* tetragonal Zr2N2O (I4/mmm, no. 139): DSH theoretical band gap 3.32 eV
* tetragonal Y2Co4Si3P (P4mm, no. 99), +2% [110] uniaxial strain: r2SCAN theoretical band gap 0.00 eV
* Ba4YSbO8 (Cmmm): SCAN theoretical band gap 3.61 eV
* monoclinic LaMoN3 (P2_1/m, no. 11), (001) plane strained biaxially by +2%: rev-vdW-DF2 theoretical band gap 1.44 eV
* monoclinic I2Br (C2, no. 5), +1% [100] uniaxial strain, lateral dimensions fixed: GW (G0W0 from HSE06) (remark: doubtful: the step to a band edge, which was taken from another method's bands, may not hold here) theoretical band gap 2.91 eV
* Sb2Se2Te (R-3m), +2% uniaxial strain along [11-20]: rSCAN theoretical band gap 0.54 eV
* tetragonal Mn3PdNi4 (I4/mmm, no. 139): r2SCAN theoretical band gap 0.00 eV
* triclinic Ta2P2SO (P-1, no. 2): PBEsol theoretical band gap 0.00 eV
* rhombohedral graphite (carbon) (R-3m, no. 166), -2% [0001] uniaxial strain: SCC-DFTB+LJ (tight binding) theoretical band gap 0.00 eV; vs experimental value: unstrained C (diamond, Fd-3m): band gap = 5.6 eV (300 K)
* tetragonal YMn2Co2 (I4/mmm, no. 139): PBEsol (remark: not the ground state) theoretical band gap 0.00 eV
* rhombohedral Rb2KHg3Bi2 (R-3m, no. 166): HSE06 theoretical band gap 0.00 eV
* SrAuSi2 (Cmcm), on the lattice of SrPdSi2: r2SCAN+SOC theoretical band gap 0.00 eV
* ordered ZrS1.5Se0.5, nanosheet: LDA theoretical band gap 0.77 eV
* IrSbTe (P21/c): HSEsol theoretical band gap 0.41 eV
* monoclinic Be2F3I (Cm, no. 8), +1.5% [010] uniaxial strain: HSE06+D3 theoretical band gap 6.03 eV
* rhombohedral Ca2Co3Cd (R-3m, no. 166), parallel magnetic moments: PBEsol theoretical band gap 0.00 eV
* trigonal SrAlGeH (P3m1, no. 156), +2% biaxial strain parallel to (10-10), zero out-of-plane strain: MS2 theoretical band gap 0.89 eV
* Ag2ZnF4 (I4/mmm): DD-PBE0 theoretical band gap 4.26 eV
* C2H6ISb (Pbca): DD-PBE0+SOC theoretical band gap 4.17 eV
* tetragonal ordered In0.25Ga0.5Al0.25As (I-4, no. 82), cell parameters taken from InGa2AlP4: LDA theoretical band gap 1.19 eV
* rhombohedral Ti3PtS8 (R-3m, no. 166): LDA theoretical band gap 0.00 eV
* monoclinic InB3P3As (Cm, no. 8), P = 4 GPa: PBEsol theoretical band gap 0.00 eV
* Hf3Br2Cl4 (P3m1): HSEsol theoretical band gap 1.08 eV
* MgZrCoIn (F-43m), on the lattice of MgZrIrIn: r2SCAN+rVV10 theoretical band gap 0.44 eV
* CsMg3ZnPAs2 (Pmm2): HSE06 theoretical band gap 1.78 eV
* fct CoPt, (001) plane strained biaxially by +1.5%: PBEsol+DMFT theoretical band gap 0.00 eV; vs experimental value: unstrained CoPt (phase not stated): band gap = 0 eV (metallic, no gap)
* monoclinic cesium tetrafluoroantimonate(III) (CsSbF4) (C2, no. 5), cell parameters taken from CsAsF4: HSE06 theoretical band gap 5.62 eV
* trigonal BScN2 (P-3m1, no. 164): HLE16 theoretical band gap 1.00 eV
* monoclinic CoPd3Au2Sn8 (Pm, no. 6): AM05 theoretical band gap 0.00 eV
* monoclinic ordered KTa0.5Nb0.5O3 (Cm, no. 8): r2SCAN theoretical band gap 2.61 eV; vs experimental value: KTa0.5Nb0.5O3 (alloy): band gap = 3.6 eV
* monoclinic C18H8N4O2 (C2/m, no. 12), P = 4 GPa: r2SCAN+D4 theoretical band gap 1.42 eV
* hexagonal Ti2WRuN4 (P-6m2, no. 187): r2SCAN theoretical band gap 0.00 eV